Computed values

Crystal  Symmetry  Theory  Result
zinc chloride (ZnCl2)  R-3m  r2SCAN+rVV10  Voigt–Reuss–Hill shear modulus 14.22 GPa; VRH Young's modulus 36.57 GPa; c11 85.66 GPa; c12 33.36 GPa; c13 9.43 GPa
ordered MgTe0.75Se0.25  P-43m  PET-MAD-S 1.6 (machine-learned potential)  E_f -1.17 eV per atom